First-principles data

A thin (001)-oriented layer of AuCuIn (ca. 14 Å thick, in the ordered crystal's own setting, outermost In sites occupied by Sn) was studied in HISS (remark: doubtful), where its electron work function equals 4.61 eV.
Ti2Al3(100) (space group I4/mmm) (film 4.2 angstroms in thickness) was studied in DFT-PBEsol, where its electron work function equals 3.81 eV.
Within DFT-PBEsol, a thin (010)-oriented layer of MnPdTe4 (~8 Å thick ({11-20} of the parent hexagonal lattice), outermost Mn replaced by Cd) is found to have an electron work function of 4.52 eV.
Within BEEF-vdW, a sheet of Hf3SSe2Te3 (space group R3) (2 layers) (remark: doubtful) is found to have an electron work function of 4.99 eV.
Within HISS, Au6Ag2In(100) (space group C2/m) (film 8.7 angstroms in thickness) (remark: doubtful) is found to have an electron work function of 4.67 eV.
Within DFT-r2SCAN, Pd3Ni2(001) (space group C2/c) (film 8.6 angstroms in thickness) is found to have an electron work function of 4.78 eV.
Zr2Ni2GeSb(110) (space group I-42d) (film 4.2 angstroms in thickness) was studied in HISS, where its electron work function equals 3.84 eV.
TaRhAl2(110) (space group P4/mmm) (film 12.4 angstroms in thickness) was studied in DFT-PBEsol, where its electron work function equals 4.51 eV.
Within DFT-r2SCAN, Sc3Pd2(100) (space group P4/mbm) (film 10.9 angstroms in thickness) is found to have an electron work function of 3.63 eV.
Rh2B(010) (space group Pnma) (film 7.5 angstroms in thickness) was studied in WC, where its electron work function equals 4.99 eV.
Within mTASK, the (11-20) surface of PdAl4Si (space group R-3m) (8.5 Å film) is found to have an electron work function of 4.18 eV.
The (001) surface of Sn5As4P (space group I4/mmm) (14.2 Å film) was studied in DFT-PBEsol, where its electron work function equals 4.24 eV.
FePt2(101) (space group I4/mmm) (film 13.2 angstroms in thickness) was studied in MS1, where its electron work function equals 4.91 eV.
Within DFT-HSE06, a thin (110)-oriented layer of V2MoPd (thickness ~11 Å, Zn replacing the outermost Pd atoms) is found to have an electron work function of 4.68 eV.
A thin (11-20)-oriented layer of NaTiS2 (thickness ~10 Å, K replacing the outermost Na atoms) was studied in DFT-PBEsol, where its electron work function equals 2.95 eV.
MgNiIn(010) (space group Pnma) (film 10.7 angstroms in thickness) was studied in rev-vdW-DF2, where its electron work function equals 4.12 eV.